Simulation summary

vanadium dibromide (VBr2) in P-3m1, No. 164 by BEEF-vdW => cell volume per atom 28 Å³ per atom
Ti6PdPb in Pm-3 by PET-OMAD-S (machine-learned potential) => cell volume per atom 17 Å³ per atom
GaN4Sc3 in I4/mmm, No. 139, at p = 7.5 GPa by PET-OMat-S+D3(BJ) (machine-learned potential) => cell volume per atom 11 Å³ per atom
Ba4N2HBr in R-3m by r2SCAN+D3(BJ)-ATM => cell volume per atom 26 Å³ per atom